With RPBE//r²SCAN+rVV10, we obtain for the reaction Al* + ZrCl4(g) → [1 Zr in Al's place, with 1 Cl adsorbed]* + AlCl3(g) at a top Al atom (originally bonded to 3 O) on clean surface of amorphous Al2O3 (A = 1.11 nm² per surface cell) (remark: not checked against measurements; one patch of a glass that a learned potential made) a reaction energy for the conversion step of -0.10 eV.

Calculations on polar orthorhombic (Pca21) HfO2 ((011) thin film, -2% biaxial misfit strain, collective polarization reversal with O²⁻ moving across the cation layers, via space group Pbcm) with r²SCAN+rVV10 yield a transition-state cell volume normalised by the number of cation sites of 31.79 Å^3 and a theoretical VBM–CBM gap (at the transition state) of 4.98 eV.

With B2GP-PLYP-D3(BJ)//ωB97X-D3(BJ), we obtain for electron-impact cracking of Co(SiCl3)(CO)3 gas to Co(SiCl3)(CO)2⁺ + CO + 2e⁻ (remark: not checked against measurements; the double hybrid and the other functionals disagree; spin-contaminated) a thermochemical threshold at 0 K of 10.11 eV.

With r²SCAN-D4/SMD//B3LYP-D4 with no outer waters, we obtain for the aqueous conversion of [Zr(NO3)(OH)(H2O)5]²⁺ (dodecahedral, singlet, ligand bound by 2 O) to [Zr(NO3)(OH)(H2O)4]²⁺ (pentagonal bipyramidal, singlet, ligand bound by 2 O) (balanced by liquid water; ligand, in any protonation state: nitrate) (remark: not checked against measurements) a ΔG° at 25 °C of 4.8 kJ/mol.

Calculations on the surface reaction CO* → C* + O* over the Si-terminated (111) plane of NiSi2 with RPBE//rev-vdW-DF2 yield a forward barrier E_a,fwd, referenced to the adsorbed reactant of 1.74 eV and a transition-state energy referenced to the vapour-phase reactant of 1.77 eV.

Calculations on Re/1H-WS2 monolayer with one upper-face S monovacancy (one Re atom, no substrate) with rev-vdW-DF2 on r²SCAN+rVV10 geometries (remark: not checked against measurements; from below, a trap on the path costs more to leave) yield a through-layer migration barrier for an atom landing on the upper face, relative to its landing site of 4.22 eV and a ΔE‡ for upward passage through the sheet, relative to the landing site on the lower face of 2.07 eV.

Calculations on the reaction N-H* + Hf(NMe2)4 → N-Hf(NMe2)3* + HNMe2 (first ligand exchange) on TiN(111), with a full layer of NH in the places of the next N (lateral cell area of 0.93 nm²) with transition-state theory on rev-vdW-DF2//r²SCAN+rVV10 (remark: r2SCAN+rVV10 missed its lab check on barriers; crowded by its periodic images) yield a log10 k (s⁻¹) for barrier crossing from the adsorbed state, 100 °C of 3.6, a log10 k (s⁻¹) for barrier crossing from the adsorbed state, 200 °C of 5.6, a log10 k (s⁻¹) for barrier crossing from the adsorbed state, 300 °C of 6.8 and a log10 k (s⁻¹) for barrier crossing from the adsorbed state, 400 °C of 7.7.

Calculations on an O atom (bonded to 3 In at 2.03 to 2.16 Å) in amorphous In2O3 (defect-free, quenched sample 4) with HSE06 on r²SCAN geometries (remark: such values missed their lab check; a learned potential made the glass) yield a ¹⁷O NMR quadrupolar coupling parameter C_Q of 5.05 MHz.